Simulation summary

The Y_La–O_i center in A-lanthanum sesquioxide (charge -2, on the O site with 4 La at 2.37 to 2.45 Å, atom: O with 4 La at 2.26 to 3.06 Å and 4 O at 2.69 to 2.85 Å, part of the defect) was studied in PBEsol ΔSCF on r2SCAN geometries (remark: such values missed their lab check), where its O 1s binding energy minus its site-averaged value in the defect-free lattice equals -0.64 eV.

Within DFT-LDA, wurtzite AlN with Zn on 8.33% of the cation sites and Zr on 8.33% of the cation sites ((0001) film at +1% biaxial strain, one quasi-random Al40Zn4Zr4N48 cell, lowest unconstrained path found for polarization reversal in 48 formula units) (remark: not checked against measurements) is found to have an energy barrier to polarisation reversal, ΔE_b of 79.9 meV per formula unit.

W on In's site in zinc-blende InP (F-43m) (neutral, 1 unpaired electron, 1e20 defects/cm³) was studied in HSE06 (partly with r2SCAN force constants) + T-matrix and Boltzmann transport (remark: the same calculation in r2SCAN missed its lab check; leaves out scattering by the defect's spin or reorientation; from a small supercell, whose images affect the defect strongly), where its lattice thermal conductivity κ_L at 300 K for a boundary mean free path of 20 nm equals 4.02 W/(m K), its lattice thermal conductivity κ_L at 300 K for a boundary mean free path of 100 nm equals 9.37 W/(m K) and its lattice thermal conductivity κ_L at 300 K for a boundary mean free path of 1000 nm equals 20.3 W/(m K).

Within r2SCAN meta-GGA, nickel monoaluminide (NiAl) (Pm-3m, no. 221) (relaxed [100] tensile loading at a fixed hydrostatic pressure of −2 GPa, stress and strain measured from equilibrium at that pressure) is found to have a ΔH at tensile strain ε = 30% of 177.7 meV/atom, a ΔH at tensile strain ε = 32.5% of 209.1 meV/atom, a ΔH at tensile strain ε = 35% of 245.3 meV/atom and a ΔH at tensile strain ε = 37.5% of 286.1 meV/atom.